First-principles data

crystal  case  method  remark  result
Hf0.5Zr0.5O2 in the tetragonal P42/nmc structure with Lu replacing 12.5% of the cations, charge-balanced by vacancies on 3.12% of the O sites  fully relaxed, single Hf14Zr14Lu4O62 SQS  r2SCAN+rVV10  not checked against measurements  tr(ε_∞)/3 4.82
loss of one N atom from adsorbed CH2N to the surface, forming CH2* and N*, on Si-terminated MoSi2(112) in the tetragonal phase  -  harmonic transition-state theory on RPBE//rev-vdW-DF2  the surface itself rearranges  log10(k_f/s⁻¹) at 200 °C 4.0; log10(k_f/s⁻¹) at 300 °C 5.6; log10(k_f/s⁻¹) at 400 °C 6.8; log10 of the site-normalized backward rate constant in s⁻¹ at unit coverages, 300 °C 1.0
an O vacancy near the interface of amorphous HfO2 on amorphous InGa3Zn2O8  1.4 Å into the amorphous InGa3Zn2O8 from interface 1, at a site bonded to 2 Ga + 1 Hf  TASK  one site in one model; a metastable level in HSE06; the glass itself may hold the carrier; includes a wider rearrangement of the stack; not converged with the cell's size; the same calculation in HSE06 missed its lab check  (+1/0) charge transition level above the VBM of amorphous InGa3Zn2O8 1.84 eV
bare Mo(110) as against amorphous SiO2 with 4.1 × 10¹⁴ OH/cm²  initial uptake of bis(ethylbenzene)molybdenum after the inhibitor bis(dimethylamino)dimethylsilane (100 Pa; a layer with a one-molecule gap in each cell wherever it stays), partial pressure of the precursor: 10 Pa  transition-state theory on rev-vdW-DF2//r2SCAN+rVV10 (no better than guessing on published processes)  this method missed its lab check on sticking probabilities; first steps on ideal surfaces, not a film's selectivity; one patch of a glass that a learned potential made; the slab has a lower form; this approach missed its lab check on selectivity; uptake on Mo(110) may be too high; uptake on SiO2 is rough  lg of the substrate-to-substrate uptake rate ratio, Mo(110) divided by SiO2, T = 150 °C 27.4; lg of the substrate-to-substrate uptake rate ratio, Mo(110) divided by SiO2, T = 250 °C 23.2
amorphous In-Ga-Zn-O (In:Ga:Zn = 1:1:4)  In atom (neighbours O at 2.11, 2.13, 2.14, 2.22 and 2.27 Å; H at 1.98 Å; nearest metal Zn at 3.15 Å; 1.98 Å from the defect) at interstitial H (charge 0; as H on metal; nearest metals Zn at 1.7 Å, In at 2.0 Å, Zn at 2.7 Å, In at 2.8 Å and Zn at 3.2 Å)  LAK on r2SCAN geometries  a learned potential made the glass; the structure isn't a minimum in HSE06; this form is never the stable one in HSE06  s-projected atomic spin population (PAW sphere) -0.007 electrons; atomic p spin population (PAW sphere) -0.003 electrons; atomic d spin population ρ_d within the PAW radius 0.012 electrons
gaseous GeH2Et  name: ethyldihydridogermanium  binary-encounter-Bethe (BEB) theory on Hartree-Fock orbitals with an ωB97M-V threshold  not checked against measurements  electron collisional ionisation rate coefficient in a Maxwellian plasma with kT_e = 2 eV 4.6e-16 m³/s; electron collisional ionisation rate coefficient in a Maxwellian plasma with kT_e = 3 eV 2.9e-15 m³/s; electron collisional ionisation rate coefficient in a Maxwellian plasma with kT_e = 5 eV 1.6e-14 m³/s; electron collisional ionisation rate coefficient in a Maxwellian plasma with kT_e = 10 eV 7.7e-14 m³/s
amorphous Al2O3 with 7.2 OH per nm²  dicarbonyl(cyclopentadienyl)cobalt adsorbed, 1.11 nm² cell, gas at 10 Pa  transition-state theory on rev-vdW-DF2//r2SCAN+rVV10  not checked against measurements; includes a surface proton's move; one patch of a glass that a learned potential made; the slab has a lower form  log10 θ_mol,eq (fractional, non-reactive) at 250 °C -7.6
dissociative electron attachment to gas-phase HfCl(OH) yielding Hf(OH)⁻ + Cl  -  ωB97M-V//ωB97X-D3(BJ)  not checked against measurements; the spin-orbit correction may lower a closed shell slightly too much; an electronic state is unsure  0 K thermochemical limit for the reaction 5.36 eV